Compound & Space group & Functional & Result \\
\hline
MgNb36O96Sr5 & C2, no. 5 & r2SCAN meta-GGA & volume 13 Å³ per atom \\
KLaO4Si & Pnma, no. 62 & r2SCAN meta-GGA & magnetization M 0.0 μB/atom \\